Q: What does scalar-relativistic r2SCAN give for a pair of neutral O and Tl atoms in vacuum (for the lowest-energy unrestricted determinant found)?
A: The ⟨S²⟩ at 1.1 Å is 0.75, the ⟨S²⟩ at 1.2 Å is 0.75, the ⟨S²⟩ at 1.3 Å is 0.75, the ⟨S²⟩ at 1.4 Å is 0.75, the ⟨S²⟩ at 1.5 Å is 0.75 and the ⟨S²⟩ at 1.6 Å is 0.76.